First-principles data

* niobium carbide [Fm3̄m], Cr hopping between interstitial positions: DFT (r2SCAN) Bader charge of Cr (in the lowest state) 0.81 e, magnetic moment of Cr (in the lowest state) 0.7 μB, relaxation volume (in the lowest state) 17.9 Å³, shortest Cr-C distance (in the lowest state) 1.92 Å, shortest Cr-Nb distance (in the lowest state) 2.33 Å
* Ti(C₂H₅O₇P₂)(OH)(H₂O)₃⁻ (aq), octahedral, doublet, ligand bound by 2 phosphoryl O, protonated at alcohol O and phosphoryl O; ligand, in any protonation state: 1-hydroxyethane-1,1-diphosphonate: ωB97M-V/SMD//B3LYP-D4 with no outer waters HOMO energy -7.879 eV, LUMO energy (may be a diffuse state) 0.567 eV, continuum solvation energy -419.9 kJ/mol, dipole moment (about the center of mass) 16.61 D